1. polar orthorhombic (Pca21) HfO2 with Sc on 6.25% of the cation sites and Nb on 6.25% of the cation sites, zero stress, single Hf28Sc2Nb2O64 SQS, lowest-energy unconstrained switching path found, 32 f.u. reversed: r²SCAN+rVV10 volume per cation site (at the transition state) 32.67 Å³, calculated band gap (at the transition state) 3.6 eV
2. substrate-free ZrO2 film with a thickness of 10 cation layers, cut parallel to the (111) plane of the polar Pca21 crystal, P along c, 1 F⁻ adsorbed on the P+ surface and 1 F substituting for O on the P− surface per 46 Å²: r²SCAN+rVV10 (remark: not checked against measurements) spacing between cation layers 7 and 8 (counted from the polarization's positive face) 2.966 Å, spacing between cation layers 8 and 9 (counted from the polarization's positive face) 2.971 Å, spacing between cation layers 9 and 10 (counted from the polarization's positive face) 2.954 Å
3. freestanding (10-10)-oriented film of wurtzite ZnO (P63mc, 6 cation layers thick), in-plane cell optimized, areas taken as A0 (as cut), no surface passivation: r²SCAN+rVV10 (remark: this method missed its lab check) change from the bulk in the spacing between cation layers 1 and 2 (counted from the surface, mean of both faces) -4.7 %, change from the bulk in the spacing between cation layers 2 and 3 (counted from the surface, mean of both faces) -1.8 %, change from the bulk in the spacing between cation layers 3 and 4 (counted from the surface, mean of both faces) -1.4 %
4. amorphous ternary oxide containing gallium and zinc in a mole ratio of 1 to 1, O atom (bonded to 2 Ga and 1 Zn at 1.83 to 2.05 Å) (the higher in coupling of 2 such), defect-free, melt-quenched sample 1: HSE06 on r²SCAN geometries (remark: such values missed their lab check; a learned potential made the glass) quadrupole coupling C_Q of ¹⁷O 6.26 MHz
5. bare Ru(0001) surface, reaction TiCl4 → TiCl3* + Cl* at a full inhibitor layer of acetylacetone (enol) (bound by Hacac → C5H7O2* + ½ H2; 2.5 per nm²), less one molecule per cell,, slab cell with a surface area of 1.57 nm²: rev-vdW-DF2//r²SCAN+rVV10 (remark: not checked against measurements; from a constrained structure, not a true saddle; other bonds change too) transition-state energy (relative to the separated reactants) -1.83 eV, shift of the transition-state energy by the inhibitor (inhibited less uninhibited surface, each at its best site) 0.94 eV
6. native oxide of tungsten, modeled as amorphous WO3 with 4.1 OH per nm², reaction Ru(tmm)(CO)3 → Ru(tmm)(CO)2* + CO (Ru(tmm)(CO)3 = tricarbonyl(trimethylenemethane)ruthenium) at a full inhibitor layer of trimethoxy(propyl)silane (bound by Si(nPr)(OMe)3 + H* → SiC5H13O2* + CH4O; 2.0 per nm²), slab cell with a surface area of 1.46 nm²: HSE06-D3(BJ)//r²SCAN+rVV10 (remark: not checked against measurements; an unconfirmed saddle; one patch of a glass that a learned potential made) transition-state energy (relative to the separated reactants) 1.63 eV, activation barrier (from the adsorbed state) 2.21 eV, shift of the transition-state energy by the inhibitor (inhibited less uninhibited surface, each at its best site) 0.58 eV
7. the reaction N(CH3)2* + N2H4* → HN(CH3)2* + NH2NH* on Hf/N-terminated HfN(100): harmonic transition-state theory on rev-vdW-DF2 (remark: this method missed its lab check on barriers; the program warned about an electronic state; a lower minimum than the products' lies just after the saddle) log10 of the backward rate constant in s⁻¹ (300 °C, per site at unit coverages) 11.4
8. Ir(111), with a quarter layer of O in fcc hollows (2×2), surface Ir atom (bonded to 9 Ir, and to Cl of the adsorbate; 1.2 Å below the adsorbate-free surface's top heavy atom; one of 2 alike) beside intact adsorbed TiCl4, coverage 0.98 per nm²: r²SCAN+rVV10 shortest bond length Ir-Ir 2.69 Å, longest bond length Ir-Ir 2.75 Å, bond length Ir-Cl (to the adsorbate) 2.40 Å
9. InAs (F-43m) with Mg on 3.7% of the In sites (6.6×10²⁰ cm⁻³), periodic array of neutral dopants, at the undoped r2SCAN+rVV10 lattice, no spin-orbit coupling: r2SCAN (remark: not checked against measurements) number of free holes per dopant 1
10. alpha-quartz SiO2 (P3221, No. 154), interstitial H, charge 0, spin 1/2, about C2 symmetry, nucleus: Si with 4 O at 1.61 to 1.62 Å, 2.47 Å from the atom with the most spin, mean of 2 alike: r²SCAN on HSE06 geometries (remark: this charge is never the stable one; the isotropic part lacks core polarization) isotropic ²⁹Si hyperfine coupling a 3.13 MHz, axial ²⁹Si hyperfine coupling b (A∥ = a + 2b) -0.58 MHz
11. bare (0001) surface of α-Al2O3, Cl atom (bonded to B) of intact adsorbed BCl3, areal coverage of 0.73 per square nanometer: r²SCAN ΔSCF on r²SCAN+rVV10 geometries (remark: not checked against measurements; at best metastable, as a reacted form is lower; a bond of the surface opens) core-level Cl 2p3/2 binding-energy shift (relative to Cl bonded to B in gaseous BCl3) -1.83 eV, initial-state part of the Cl 2p3/2 shift (relative to Cl bonded to B in gaseous BCl3) -0.49 eV, final-state (screening) part of the Cl 2p3/2 shift (relative to Cl bonded to B in gaseous BCl3) -1.34 eV
12. amorphous oxide with a metal composition of In:Ga:Zn = 2:1:3, O atom (bonded to 1 Ga and 3 Zn at 1.86 to 2.08 Å), defect-free, melt-quenched sample 2: r²SCAN with semicore states (remark: such values missed their lab check; a learned potential made the glass) quadrupole coupling C_Q of ¹⁷O 2.38 MHz
13. an As dangling bond (backed by one As, one Ga and one In) with added F near the interface of Al2O3 on As-terminated In0.5Ga0.5As(001), 0.9 Å into the In0.5Ga0.5As from interface 1, the upper As-terminated (001) face of In0.5Ga0.5As against Al2O3: r2SCAN (remark: one site in one model; the site was built around H, so may be tight; a lower structure may be missing; the passivant doesn't stay bonded at the defect; the defect moves or rebonds away from this site; not checked against measurements) passivation reaction energy (negative if exothermic) exchanging atoms with F2 molecules (Fermi level at mid-gap of In0.5Ga0.5As) -4.54 eV, passivation reaction energy (negative if exothermic) from HF, releasing 1/2 H2 (Fermi level at mid-gap of In0.5Ga0.5As) -1.72 eV
14. F-43m GaAs containing 8.1×10²⁰ cm⁻³ of C_As defects (3.7% of As sites), periodically repeated neutral dopants, lattice constants fixed at the undoped r2SCAN values, no SOC: r2SCAN (remark: the same calculation in HSE06 missed its lab check) rise of the absorption edge 0.225 eV, optical effective mass of the holes 0.426 m_e, unscreened plasma energy 1.62 eV
15. dissociative electron capture by BiBr yielding Bi⁻ + Br in the gas phase: B2GP-PLYP-D3(BJ)//ωB97X-D3(BJ) (remark: not checked against measurements) thermochemical threshold energy at 0 K 1.61 eV
16. splitting of AlI(g) into atomic aluminum and atomic iodine: CCSD(T)//ωB97X-D3(BJ) (remark: not checked against measurements) bond dissociation energy at 0 K 3.62 eV
17. abstraction reaction ZrF4 + CH3 → ZrF3 + CH3F in the gas phase: ωB97M-V//ωB97X-D3(BJ) (remark: this method missed its lab check on transition metals' reaction enthalpies) reaction enthalpy at 298 K 183.6 kJ/mol, Gibbs energy of reaction at 100 °C and 1 bar 177.2 kJ/mol, Gibbs energy of reaction at 200 °C and 1 bar 176.5 kJ/mol, Gibbs energy of reaction at 300 °C and 1 bar 176.2 kJ/mol, Gibbs energy of reaction at 400 °C and 1 bar 176.2 kJ/mol
18. amorphous oxide with a metal composition of In:Ga:Zn = 1:3:6, In atom (with a share of the trapped electrons; neighbours O at 2.13, 2.14, 2.17 and 2.52 Å; nearest metal Ga at 2.73 Å; 2.66 Å from the defect) at interstitial H (charge -1; as a hydroxyl; nearest metals Ga at 2.4 Å, Zn at 2.6 Å, In at 2.7 Å, In at 2.7 Å and Zn at 3.0 Å): r2SCAN (remark: a learned potential made the glass; metals trap two of the electrons, and in HSE06 such forms are almost never as stable as charge +1) gain of s electrons in the atom's sphere (relative to the same atom without the defect) 0.09
19. an isolated pair of neutral As atoms, lowest electronic state found, spin-unrestricted: scalar-relativistic r²SCAN net number of unpaired spins (2 Å apart) 0.00
20. gas-phase reaction Mo(CO)5(SMe2) → Mo(CO)4(SMe2) + CO: PBE0-D3(BJ) (remark: this method missed its lab check) bond dissociation enthalpy at 298 K 160.0 kJ/mol, reaction entropy at 298 K and 1 bar 155 J/(mol K)
21. t-ZrO2:Ba (P42/nmc) with 3.12% Ba on the cation sublattice and 1.56% charge-compensating V_O on the O sublattice, in-plane lattice fixed to the polar phase's (001) plane at -2% biaxial strain, most stable orientation of this phase, one Zr31BaO63 special quasirandom structure: r²SCAN+rVV10 (remark: this method missed its lab check) mean static permittivity (at fixed strain) 49.1, static permittivity normal to the film (at fixed strain, with its fourfold axis along the film's normal) 20.9, lowest principal static permittivity (at fixed strain) 20.8, middle principal static permittivity (at fixed strain) 56.5, highest principal static permittivity (at fixed strain) 70.1
22. one bromine atom incorporated at the ruthenium lattice site 4.2 Å below the ruthenium/silicon-terminated (110) surface of RuSi with the CsCl-type structure: rev-vdW-DF2 height of Br above the clean surface's top atoms -3.91 Å, displacement of Br from the lattice site 0.33 Å, distance from Br to the nearest Si 2.63 Å, distance from Br to the nearest Ru 2.65 Å, Bader charge of Br -0.44 e, largest displacement of a host atom 0.34 Å
23. H-covered In0.5Ga0.5P(001)-2×2, band of the antisymmetric P-H stretch of PH2 bonded to P (one mode per cell) at the reacting site after the step PH3(g) + H* → PH2* + H2(g) (at a surface P atom; with one H on each dimer), A_cell = 1.3 nm²: rev-vdW-DF2 (remark: the product may have lower forms) harmonic wavenumber 2291 cm-1
24. the reaction AlF2I* → AlFI* + F* on Al/Co-terminated CoAl(110): harmonic transition-state theory on RPBE//rev-vdW-DF2 (remark: a bond is so stretched that an adsorbate may be little more than its pieces) log10 of the backward rate constant in s⁻¹ (300 °C, per site at unit coverages) 5.4